Calculated properties

[RPBE] O interstitial solute at the 64° (8 -9 1 12)/(3 2 -5 -18) asymmetric GB in hcp-Ru, stability rank 47 (of 159 sites, from the most stable down) by ML interatomic potential, 0.8 solute atoms per nm² of area (remark: not checked against measurements): binding energy relative to the solute's most stable bulk Ru site, negative when bound = -1.44 eV